First-principles data

crystal	case	functional	d<sub>min</sub>(O_ads-Ti_surf) [Å]
benzaldehyde adsorbed on bare TiN(100)	adsorbed without dissociation, 0.86/nm²	vdW-DF2	1.89